Computed values

Crystal  Symmetry  Theory  Remark  Formation energy from the elements [eV/atom]  measured
Sc2ZrN  Immm  PBEsol  -  -0.99  -
InAuSb2  Cmmm  HSE06  doubtful: it includes the strain energy of another functional's geometry  -0.04  -
NbTaCa4N6  C2  mBEEF  -  -1.28  -
TiNi5P  P4/mmm  vdW-DF-C09  -  -0.50  -
InNaF2Cl2  P4/mmm  r2SCAN  -  -2.18  -
V2GaAlO8  Cm  r2SCAN+D3(BJ)  doubtful: it includes the strain energy of another functional's geometry  -2.58  -
AgCuBa2Ge6  Amm2  LDA  -  -0.44  -
MoTiSi2  Immm  rev-vdW-DF2  -  -0.30  -
Sc2CaTe3  P-3m1  SevenNet-l3i5 (machine-learned potential)  -  -1.31  -
Ag3Zr  P63/mmc  r2SCAN+SOC  -  0.05  -
Al3CuNi2  Cmmm  r2SCAN  -  -0.55  -
YNi4Ga  Cmmm  HSE06  -  -0.46  -
Al3Cu3SeS5  P31m  PET-OMat-S (machine-learned potential)  -  -0.66  -
Sn3Pt4Ti4Si  Pmm2  rev-vdW-DF2  doubtful: it includes the strain energy of another functional's geometry  -0.84  -
CaNa2Cl4  C2/m  r2SCAN+D3(BJ)  -  -2.40  -
Y2Ga2AlN5  R3m  PET-OMat-S (machine-learned potential)  -  -0.90  -
Mo2H  C2/m  HSE06  -  0.15  -
HgPbSnO2Cl2  Cm  LDA  doubtful: it includes the strain energy of another functional's geometry  -1.17  -
Al9Y2Ca  R-3m  SevenNet-l3i5 (machine-learned potential)  -  -0.36  -
SiBiTe3  P-31m  LDA  -  -0.15  -
TiHf  Pmma  HSE06  doubtful: it includes the strain energy of another functional's geometry  0.05  -
CoSc3  P63/mmc  r2SCAN  -  0.06  -
Sn2Cd3MgO8  R-3m  PBEsol  -  -1.51  -
Sr3BaI4Br4  Pm  PET-OMat-S (machine-learned potential)  -  -2.08  -
Ti4ScHf3Sb4  I4mm  PBEsol  -  -0.63  -
WC-type NbN  -  rMS-RPBEl  -  -1.03  NbN (phase not stated): formation enthalpy = -56.2 kcal/mol (298 K)
InBiS3  Pnma  AM05  doubtful: it includes the strain energy of another functional's geometry  -0.42  -
BeZn2S3  Imm2  LDA  -  -0.99  -
Sn2ZrS3Se3  P3m1  r2SCAN+D3(BJ)  -  -0.94  -
Lu2BaSe4  Fd-3m  r2SCAN  -  -2.08  -
Ni3PdSi2  P4mm  MACE-MPA-0 (machine-learned potential)  -  -0.53  -
TiHf2C2  R-3m  r2SCAN  -  -0.88  -